Ba5RhAu2 (Pbam), (100) surface, 9.0 Å film
functional: r2SCAN+SOC
electronic DOS in a window of about ±0.2 eV centered on the Fermi energy: 0.775 states/eV per atom

TaRh$_{2}$ (Cmmm, #65), (010) facet, thickness t = 6.0 Å
functional: rev-vdW-DF2
E$_{vac}$ − E$_{F}$: 5.0 eV

CaAu$_{2}$Al (Pnma, #62)
functional: DFT-PBEsol
enthalpy of formation: -0.7 eV atom⁻¹

BaNi$_{2}$Si, (100)-oriented slab, ca. 10 Å thick, outermost barium exchanged for lanthanum
functional: DFT-r2SCAN
E$_{vac}$ − E$_{F}$: 3.4 eV

SrRuFeO$_{6}$ (P312, #149), (11$\bar{2}$0) facet, thickness t = 10.1 Å
functional: DFT-HSE06
calculated band gap: 1.8 eV

MgV$_{2}$Cl$_{6}$ (C2/m, #12), nanosheet, 1 monolayer
functional: HSE12
remark: not the ground state
calculated band gap: 5.0 eV

clinopyroxene MgGeO$_{3}$ (C2/c, #15), Ni$_{\mathrm{Mg}}$ defect (site 1 of 2), 1-in-8 replacement
functional: DFT-PBEsol
net μ$_{spin}$ per cell: 2 Bohr magnetons
largest on-site spin moment: 1.574 Bohr magnetons

PbSnTe$_{2}$ (R$\bar{3}$m, #166)
functional: PET-OMat-S (machine-learned potential)
average volume per atom: 34 A^3/atom

ordered Mg$_{0.75}$Zn$_{0.25}$O (C2/m, #12), Zn$_{\mathrm{Mg}}^{0}$ defect (site 2 of 3), 32-atom host supercell
functional: DFT-r2SCAN
calculated maximum bandgap in the neighbourhood of the Fermi energy: 2.814 eV
calculated occupied-unoccupied gap: 2.814 eV

Ti$_{5}$Se$_{4}$ (I4/m, #87), (001) facet, thickness t = 3.4 Å
functional: DFT-r2SCAN
average nearest-neighbor distance: 2.504 Å
geometric slab thickness excluding atomic radii: 2.721 Å
minimum nearest-neighbour distance: 2.500 Å

Ba4GeBr4 (C2/m)
functional: PET-MAD-S 1.6 (machine-learned potential)
Hill shear modulus: 7.43 GPa
polycrystalline Young's modulus (Hill): 19.27 GPa
ν$_{VRH}$: 0.296
longitudinal sound velocity v$_{l}$ (polycrystalline): 2.552 km s⁻¹
shear sound speed (polycrystalline): 1.373 km s⁻¹
θ$_{D}$^el: 129.2 K

K$_{2}$SiH$_{6}$ (Fm$\bar{3}$m, #225), F$_{\mathrm{i}}^{0}$ defect, 36-atom host supercell
functional: DFT (LDA)
remark: doubtful: the run may have ended in a false, metastable or unconverged electronic or spin state
net μ$_{spin}$ per cell: 0.011 Bohr magnetons
largest on-site spin moment: 0.001 Bohr magnetons

Hf3Zr2TiAg6 (Cmm2)
functional: DFT-PBEsol
electronic DOS in a window of about ±0.4 eV centered on the Fermi energy: 0.543 states/eV per atom
Hill shear modulus: 56.75 GPa
polycrystalline Young's modulus (Hill): 148.4 GPa
highest phonon frequency at q = 0 for the cell used in the calculation: 225.5 cm⁻¹
ΔH$_{mix}$ relative to HfZrAg$_{2}$ (P4mm) and HfTiAg$_{2}$ (P4mm): 7.827 meV per atom
ν$_{VRH}$: 0.307

Mo4As3P (Pm)
functional: HSEsol
electronic DOS in a window of about ±0.4 eV centered on the Fermi energy: 0.392 states/eV per atom
ΔH$_{mix}$ relative to MoAs (Pnma) and MoP (Pnma): 9.454 meV per atom

SrCaAuN (Cmcm), (110) surface, 10.8 Å film
functional: SCAN
IP: 2.6 eV

ordered Ge$_{0.8}$Si$_{0.2}$ (C2/m, #12), (100) facet, d$_{slab}$ = 11.5 Å, hydrogen termination
functional: vdW-DF
remark: doubtful: it includes the strain energy of another functional's geometry
γ (relative to bulk and molecular H$_{2}$): 0.451 J/m2